Calculated properties

Q: What does DD-RSH-CAM give for CuC₄N₆ (P4₂/mnm) (in the MnC₄N₆ lattice)?
A: The magnetic moment per atom is 0.09 μB/atom.

Q: What does rVV10 give for CH₆F₆N₃As (R-3m)?
A: The lowest optical-branch frequency at the BZ center (negative for an imaginary mode) is 49.45 cm^-1.

Q: What does DFT-r2SCAN give for NiMnSi₄ (P4/mmm)?
A: The near-Fermi-level density of states (DOS, window half-width ≈ 0.2 eV) is 0.432 states/eV per atom.

Task: estimate the HSE06+D3 result for SiI₄ (I-43m) (remark: doubtful: two programs disagree under rev-vdW-DF2).
Answer: cell length a 8.181 Å

Q: What does DFT-HSE06 give for Pd₆ScTe (P4/mmm)?
A: The lowest optical-branch frequency at the BZ center (negative for an imaginary mode) is 61.56 cm^-1.

Q: What does DFT-PBEsol give for B₇AlAs₂Sb₆ (Pm)?
A: The mean atomic volume is 18.0 Å^3/atom.

Q: What does MACE-MPA-0 (machine-learned potential) give for Al₄In₂PSb₅ (Cm)?
A: The mean atomic volume is 30.1 Å^3/atom.

Task: estimate the DFT-r2SCAN result for Ni₂Cu₄SiGeO₁₀ (Cm) ([001] axis strained uniaxially by +2.25%) (remark: doubtful: two programs disagree under PBEsol).
Answer: magnetic moment per atom 0.44 μB/atom

Task: estimate the HISS result for InAuSe₂ (R-3m).
Answer: mean atomic volume 22.0 Å^3/atom

Q: What does OFR2 give for GaMgLa (P6₃/mmc)?
A: The near-Fermi-level density of states (DOS, window half-width ≈ 0.2 eV) is 0.651 states/eV per atom.

Task: estimate the r²SCAN+SOC result for CoAg2Cu (P4/mmm) (on the lattice of CoPt2Cu).
Answer: magnetic moment per atom 0.46 μB/atom

Q: What does DFT-HSE06 give for PtNi₃La₄O₁₀ (P-1) (under biaxial strain of -1% in the (001) plane)?
A: The mean atomic volume is 13.0 Å^3/atom.

Q: What does DFT-r2SCAN give for Sc4P3S (Cmmm) (+1.6% biaxial strain in the (100) plane, other dimensions held)?
A: The average nearest-neighbor distance is 2.658 Å, the shortest bond length from Sc to its first coordination sphere is 2.638 Å and the first-shell Sc bond distance (max.) is 2.716 Å.

Task: estimate the LDA (VWN) result for CoTaSi (F-43m).
Answer: electron effective mass m* 1.47 m_e

Task: estimate the DFT-r2SCAN result for CuY₃S₆ (P-1).
Answer: computed band gap 0.25 eV

Task: estimate the DFT-PBEsol result for TiCr₂Te₂Se₂ (Cm).
Answer: near-Fermi-level density of states (DOS, window half-width ≈ 0.2 eV) 0.610 states/eV per atom, spin polarisation of the electronic states near the Fermi level 31.63 % and highest spin magnetic moment among all atomic sites 3.157 μB

Task: estimate the v2-sregTM result for CoNb₃ (P4/mmm) (in the Nb₃Ru lattice).
Answer: computed band gap 0.00 eV

Task: estimate the DFT-PBEsol result for ScCo (Cmcm) (on the lattice of YCo).
Answer: near-Fermi-level density of states (DOS, window half-width ≈ 0.2 eV) 1.034 states/eV per atom, spin polarisation of the electronic states near the Fermi level -27.24 % and highest spin magnetic moment among all atomic sites 0.659 μB

Q: What does DFT-HSE06 give for Co₂RhIrTa₄ (Amm2) (in the Zr₄IrRhCo₂ lattice)?
A: The computed band gap is 0.00 eV.

Task: estimate the DFT-r2SCAN result for ordered Fe₂Si₁.₅Ge₁.₅ (C222) ([001] axis strained uniaxially by -0.75%).
Answer: computed band gap 0.25 eV

Task: estimate the mBEEF result for Al₇Cu₆Co (P2/m) (under biaxial strain of +1.5% in the (001) plane) (remark: doubtful: the k-mesh, or the interpolation on it, may be too coarse).
Answer: near-Fermi-level density of states (DOS, window half-width ≈ 0.4 eV) 0.263 states/eV per atom

Q: What does DFT-PBEsol give for CdPbSn₂Te₄ (Cmmm)?
A: The B0 is 49 GPa.

Task: estimate the DFT-HSE06 result for NaTaF6 (P42/mcm) (+6.75% shear strain between [001] and [110]).
Answer: average nearest-neighbor distance 1.961 Å, shortest bond length from Na to its first coordination sphere 2.359 Å and first-shell Na bond distance (max.) 2.384 Å

Q: What does MACE-MPA-0 (machine-learned potential) give for AuBa₂N (R-3m)?
A: The B0 is 36 GPa.